Calculated properties

Calculations on La₂Cu₂I [#194] with GGA-PBE yield a mass per unit volume of 6.32 g/cm³, a cohesive energy of the solid of 3.97 eV atom⁻¹ and a N(EF) of 0.76 per eV per atom.
With GGA-PBE, we obtain for Ni3Al4 [P4/mmm] a mass per unit volume of 5.01 g/cm³, a cohesive energy of the solid of 4.56 eV atom⁻¹ and a N(EF) of 0.44 per eV per atom.
With r2SCAN meta-GGA, we obtain for WSiB [#62] a mass per unit volume of 10.39 g/cm³, a cohesive energy of the solid of 6.31 eV atom⁻¹ and a N(EF) of 0.357 per eV per atom.
Calculations on Na₃NiF₆ [#14] with r²SCAN+U yield a mass per unit volume of 3.39 g/cm³ and a formation energy with respect to competing phases of -5 meV per atom.
With r2SCAN meta-GGA, we obtain for MnCoNi [P4/nmm] a mass per unit volume of 8.10 g/cm³, a formation energy with respect to competing phases of 65 meV per atom, a cohesive energy of the solid of 4.33 eV atom⁻¹ and a N(EF) of 0.46 per eV per atom.
Calculations on Rb7CuF9 [C2/m] with r2SCAN meta-GGA yield a mass per unit volume of 3.87 g/cm³, a formation energy with respect to competing phases of 44 meV per atom and a cohesive energy of the solid of 3.70 eV atom⁻¹.
With r²SCAN+rVV10, we obtain for TlAuSe₃ [#15] a mass per unit volume of 7.83 g/cm³ and a cohesive energy of the solid of 3.01 eV atom⁻¹.
With r²SCAN+rVV10, we obtain for Rb₃PdF₅ [#127] a mass per unit volume of 4.46 g/cm³, a formation energy with respect to competing phases of 0 meV per atom and a cohesive energy of the solid of 3.77 eV atom⁻¹.
Calculations on NaAu(IO3)4 [P1] with r2SCAN meta-GGA yield a mass per unit volume of 5.40 g/cm³, a formation energy with respect to competing phases of 7 meV per atom and a cohesive energy of the solid of 2.85 eV atom⁻¹.
With r2SCAN meta-GGA, we obtain for Cs₂HgMnCl₆ [#123] a mass per unit volume of 4.31 g/cm³, a formation energy with respect to competing phases of 14 meV per atom and a cohesive energy of the solid of 2.97 eV atom⁻¹.
Calculations on Ba₂MnI₂F₄ [#139] with r²SCAN+rVV10 yield a mass per unit volume of 4.81 g/cm³ and a cohesive energy of the solid of 4.55 eV atom⁻¹.
With GGA-PBE, we obtain for Ni3PtS4 [P42/m] a mass per unit volume of 6.75 g/cm³, a formation energy with respect to competing phases of 31 meV per atom, a cohesive energy of the solid of 4.37 eV atom⁻¹ and a N(EF) of 0.12 per eV per atom.
Calculations on ScFe2Rh5 [I4/mmm] with GGA-PBE yield a mass per unit volume of 9.82 g/cm³, a formation energy with respect to competing phases of 10 meV per atom, a cohesive energy of the solid of 5.65 eV atom⁻¹ and a N(EF) of 0.96 per eV per atom.
Calculations on CsK2Au3Bi2 [R-3m] with GGA-PBE yield a mass per unit volume of 7.30 g/cm³ and a cohesive energy of the solid of 2.48 eV atom⁻¹.
With r2SCAN meta-GGA, we obtain for RbCuF₄ [#140] a mass per unit volume of 4.33 g/cm³, a formation energy with respect to competing phases of -19 meV per atom and a cohesive energy of the solid of 3.56 eV atom⁻¹.
With r²SCAN+rVV10, we obtain for LiTlO [#59] a mass per unit volume of 7.74 g/cm³, a formation energy with respect to competing phases of 20 meV per atom and a cohesive energy of the solid of 3.60 eV atom⁻¹.
With r²SCAN+rVV10, we obtain for KInBr₂ [#62] a mass per unit volume of 3.92 g/cm³, a formation energy with respect to competing phases of 21 meV per atom and a cohesive energy of the solid of 2.97 eV atom⁻¹.
Calculations on Li6AgCl8 [Fm-3m] with r2SCAN meta-GGA yield a mass per unit volume of 2.63 g/cm³, a formation energy with respect to competing phases of 22 meV per atom, a cohesive energy of the solid of 3.26 eV atom⁻¹ and a N(EF) of 0.28 per eV per atom.
With r2SCAN meta-GGA, we obtain for LiRuGe [#139] a mass per unit volume of 6.34 g/cm³, a cohesive energy of the solid of 4.11 eV atom⁻¹ and a N(EF) of 0.48 per eV per atom.
Calculations on body-centered tetragonal Pa (no spin) with r2SCAN meta-GGA yield a mass per unit volume of 15.67 g/cm³, a cohesive energy of the solid of 6.37 eV atom⁻¹ and a N(EF) of 2.156 per eV per atom. As measured, Pa (I4/mmm) has a cohesive energy of 606.7 kJ/mol (enthalpy of atomisation). As measured, Pa (bct, I4/mmm) has a density of 15.4 g/cm³.
With GGA-PBE, we obtain for CaNi₂B [#180] a mass per unit volume of 5.15 g/cm³, a formation energy with respect to competing phases of 80 meV per atom, a cohesive energy of the solid of 4.68 eV atom⁻¹ and a N(EF) of 0.56 per eV per atom.
Calculations on CaTiO₂(OH)₂ [#43] with r²SCAN+rVV10 yield a mass per unit volume of 3.40 g/cm³, a formation energy with respect to competing phases of 70 meV per atom and a cohesive energy of the solid of 5.43 eV atom⁻¹.
With GGA-PBE, we obtain for MnSe [#63] a mass per unit volume of 4.77 g/cm³, a formation energy with respect to competing phases of 37 meV per atom, a cohesive energy of the solid of 3.67 eV atom⁻¹ and a N(EF) of 0.25 per eV per atom. Experimentally, MnSe (Fm-3m) has a density of 5.55 g/cm³ (288 K) and a cohesive energy of 3.52 eV per atom (heats of formation).
Calculations on Y₂MoBe₄S [#166] with r2SCAN meta-GGA yield a mass per unit volume of 4.66 g/cm³, a formation energy with respect to competing phases of 75 meV per atom, a cohesive energy of the solid of 4.67 eV atom⁻¹ and a N(EF) of 0.38 per eV per atom.
With GGA-PBE, we obtain for HgGeB₂O₆ [#24] a mass per unit volume of 1.81 g/cm³ and a cohesive energy of the solid of 5.21 eV atom⁻¹.
Calculations on V₃O₅ [#2] with r²SCAN+U yield a mass per unit volume of 4.69 g/cm³. Experiment gives V3O5 (P2/c) a density of 4.73 g/cm³.
Calculations on Rb₂PdF₅ [#123] with r2SCAN meta-GGA yield a mass per unit volume of 4.01 g/cm³, a formation energy with respect to competing phases of 3 meV per atom and a cohesive energy of the solid of 3.60 eV atom⁻¹.
Calculations on MoNi₆Zn [#25] with r2SCAN meta-GGA yield a mass per unit volume of 9.46 g/cm³, a formation energy with respect to competing phases of 55 meV per atom, a cohesive energy of the solid of 4.43 eV atom⁻¹ and a N(EF) of 0.74 per eV per atom.
With r²SCAN+U, we obtain for Cd₂CoFeO₆ [#148] a mass per unit volume of 6.94 g/cm³, a formation energy with respect to competing phases of 135 meV per atom and a N(EF) of 0.26 per eV per atom.
With r²SCAN+U, we obtain for CuCrF₈ [#2] a mass per unit volume of 3.37 g/cm³.
With r2SCAN meta-GGA, we obtain for PdBe₂ [#225] a mass per unit volume of 5.49 g/cm³, a cohesive energy of the solid of 3.86 eV atom⁻¹ and a N(EF) of 0.31 per eV per atom.
Calculations on Ca₅MnO₆ [#12] with r²SCAN+U yield a mass per unit volume of 3.66 g/cm³ and a formation energy with respect to competing phases of 16 meV per atom.